Simulation summary

According to DFT (PBEsol), the NiRhY4(001) surface (space group C2/c) (film 5.0 angstroms in thickness) has a density of states within about 0.2 eV of the Fermi level of 1.029 states/eV per atom.

According to DFT (r2SCAN), the half-Heusler MgPdSb(110) surface (space group F-43m) (film 19.9 angstroms in thickness) has a density of states within about 0.2 eV of the Fermi level of 0.405 states/eV per atom.